formula, space group, system, method, nearest-neighbor Pt-P distance (charge state +2) [Å], nearest-neighbor Pt-P distance (charge state +1) [Å]
GaAl₃P₄, #215, "Ptᵢ, an ordered alloy", HSE06, 2.16, 2.24